{"compound": "amorphous tin indium aluminum gallium oxide (In/(Sn+In+Al+Ga) = 0.28, Al/(Sn+In+Al+Ga) = 0.25, Ga/(Sn+In+Al+Ga) = 0.18)", "method": "r2SCAN+rVV10", "remark": "a learned potential made the glass", "phonon heat capacity C_v(100 K) in the harmonic approximation [J/(g K)]": 0.174, "phonon heat capacity C_v(150 K) in the harmonic approximation [J/(g K)]": 0.263, "phonon heat capacity C_v(200 K) in the harmonic approximation [J/(g K)]": 0.335, "phonon heat capacity C_v(250 K) in the harmonic approximation [J/(g K)]": 0.391, "phonon heat capacity C_v(300 K) in the harmonic approximation [J/(g K)]": 0.432, "phonon heat capacity C_v(400 K) in the harmonic approximation [J/(g K)]": 0.487}
{"compound": "amorphous SiZrON (34 at.% Si, 3.4 at.% Zr, 38.2 at.% O and 24.4 at.% N)", "method": "r2SCAN+rVV10", "remark": "a learned potential made the glass", "phonon heat capacity C_v(500 K) in the harmonic approximation [J/(g K)]": 0.882, "phonon heat capacity C_v(600 K) in the harmonic approximation [J/(g K)]": 0.942}
{"compound": "amorphous SiC₀.₅₁₅ (ρ = 2.531 g/cm³)", "method": "r2SCAN+rVV10", "remark": "a learned potential made the glass", "phonon heat capacity C_v(500 K) in the harmonic approximation [J/(g K)]": 0.940, "phonon heat capacity C_v(600 K) in the harmonic approximation [J/(g K)]": 0.984}
{"compound": "amorphous Ta73Ni27", "method": "r2SCAN", "remark": "a learned potential made the glass; some cells are partly ordered", "phonon heat capacity C_v(500 K) in the harmonic approximation [J/(g K)]": 0.166, "phonon heat capacity C_v(600 K) in the harmonic approximation [J/(g K)]": 0.167}
{"compound": "amorphous Sn64Zn25Ge11 oxide", "method": "r2SCAN+rVV10", "remark": "a learned potential made the glass", "phonon heat capacity C_v(500 K) in the harmonic approximation [J/(g K)]": 0.477, "phonon heat capacity C_v(600 K) in the harmonic approximation [J/(g K)]": 0.493}
{"compound": "amorphous Se-Sb-Si-Te (28 at.% Sb, 27 at.% Si and 10 at.% Te, balance Se)", "method": "r2SCAN+rVV10", "remark": "a learned potential made the glass", "phonon heat capacity C_v(100 K) in the harmonic approximation [J/(g K)]": 0.194, "phonon heat capacity C_v(150 K) in the harmonic approximation [J/(g K)]": 0.233, "phonon heat capacity C_v(200 K) in the harmonic approximation [J/(g K)]": 0.256, "phonon heat capacity C_v(250 K) in the harmonic approximation [J/(g K)]": 0.270, "phonon heat capacity C_v(300 K) in the harmonic approximation [J/(g K)]": 0.279, "phonon heat capacity C_v(400 K) in the harmonic approximation [J/(g K)]": 0.289}
{"compound": "amorphous Te-Ge-Se (36 at.% Ge and 22 at.% Se, balance Te)", "method": "r2SCAN+rVV10", "remark": "a learned potential made the glass", "phonon heat capacity C_v(100 K) in the harmonic approximation [J/(g K)]": 0.192, "phonon heat capacity C_v(150 K) in the harmonic approximation [J/(g K)]": 0.222, "phonon heat capacity C_v(200 K) in the harmonic approximation [J/(g K)]": 0.236, "phonon heat capacity C_v(250 K) in the harmonic approximation [J/(g K)]": 0.243, "phonon heat capacity C_v(300 K) in the harmonic approximation [J/(g K)]": 0.247, "phonon heat capacity C_v(400 K) in the harmonic approximation [J/(g K)]": 0.251}
{"compound": "amorphous Ta52Al48 oxide", "method": "r2SCAN+rVV10", "remark": "a learned potential made the glass", "phonon heat capacity C_v(500 K) in the harmonic approximation [J/(g K)]": 0.464, "phonon heat capacity C_v(600 K) in the harmonic approximation [J/(g K)]": 0.484}
{"compound": "amorphous Cu75La25", "method": "r2SCAN", "remark": "a learned potential made the glass", "phonon heat capacity C_v(100 K) in the harmonic approximation [J/(g K)]": 0.232, "phonon heat capacity C_v(150 K) in the harmonic approximation [J/(g K)]": 0.266, "phonon heat capacity C_v(200 K) in the harmonic approximation [J/(g K)]": 0.281, "phonon heat capacity C_v(250 K) in the harmonic approximation [J/(g K)]": 0.289, "phonon heat capacity C_v(300 K) in the harmonic approximation [J/(g K)]": 0.293, "phonon heat capacity C_v(400 K) in the harmonic approximation [J/(g K)]": 0.297}
{"compound": "amorphous lanthanum silicon oxide (La₀.₈₈Si₀.₁₂O₁.₅₆)", "method": "r2SCAN+rVV10", "remark": "a learned potential made the glass", "phonon heat capacity C_v(100 K) in the harmonic approximation [J/(g K)]": 0.180, "phonon heat capacity C_v(150 K) in the harmonic approximation [J/(g K)]": 0.250, "phonon heat capacity C_v(200 K) in the harmonic approximation [J/(g K)]": 0.296, "phonon heat capacity C_v(250 K) in the harmonic approximation [J/(g K)]": 0.328, "phonon heat capacity C_v(300 K) in the harmonic approximation [J/(g K)]": 0.349, "phonon heat capacity C_v(400 K) in the harmonic approximation [J/(g K)]": 0.376}
{"compound": "amorphous Ge12Sn11Te39Se38", "method": "r2SCAN+rVV10", "remark": "a learned potential made the glass", "phonon heat capacity C_v(500 K) in the harmonic approximation [J/(g K)]": 0.242, "phonon heat capacity C_v(600 K) in the harmonic approximation [J/(g K)]": 0.243}
{"compound": "amorphous Zr63Ta37", "method": "r2SCAN", "remark": "a learned potential made the glass; some cells are partly ordered", "phonon heat capacity C_v(500 K) in the harmonic approximation [J/(g K)]": 0.198, "phonon heat capacity C_v(600 K) in the harmonic approximation [J/(g K)]": 0.199}
{"compound": "amorphous tin gallium tungsten oxide (Ga/(Sn+Ga+W) = 0.31, W/(Sn+Ga+W) = 0.09)", "method": "r2SCAN+rVV10", "remark": "a learned potential made the glass", "phonon heat capacity C_v(500 K) in the harmonic approximation [J/(g K)]": 0.461, "phonon heat capacity C_v(600 K) in the harmonic approximation [J/(g K)]": 0.478}
{"compound": "amorphous Se-As-Sb-In (29 at.% As, 10 at.% Sb and 9 at.% In, balance Se)", "method": "r2SCAN+rVV10", "remark": "a learned potential made the glass", "phonon heat capacity C_v(100 K) in the harmonic approximation [J/(g K)]": 0.212, "phonon heat capacity C_v(150 K) in the harmonic approximation [J/(g K)]": 0.249, "phonon heat capacity C_v(200 K) in the harmonic approximation [J/(g K)]": 0.266, "phonon heat capacity C_v(250 K) in the harmonic approximation [J/(g K)]": 0.275, "phonon heat capacity C_v(300 K) in the harmonic approximation [J/(g K)]": 0.280, "phonon heat capacity C_v(400 K) in the harmonic approximation [J/(g K)]": 0.285}
{"compound": "amorphous Ni-Ir-P (28 at.% Ir and 16 at.% P, balance Ni)", "method": "r2SCAN", "remark": "a learned potential made the glass", "phonon heat capacity C_v(100 K) in the harmonic approximation [J/(g K)]": 0.156, "phonon heat capacity C_v(150 K) in the harmonic approximation [J/(g K)]": 0.202, "phonon heat capacity C_v(200 K) in the harmonic approximation [J/(g K)]": 0.227, "phonon heat capacity C_v(250 K) in the harmonic approximation [J/(g K)]": 0.241, "phonon heat capacity C_v(300 K) in the harmonic approximation [J/(g K)]": 0.250, "phonon heat capacity C_v(400 K) in the harmonic approximation [J/(g K)]": 0.259}
{"compound": "amorphous indium gallium magnesium oxide (Ga/(In+Ga+Mg) = 0.24, Mg/(In+Ga+Mg) = 0.18)", "method": "r2SCAN+rVV10", "remark": "a learned potential made the glass", "phonon heat capacity C_v(500 K) in the harmonic approximation [J/(g K)]": 0.493, "phonon heat capacity C_v(600 K) in the harmonic approximation [J/(g K)]": 0.508}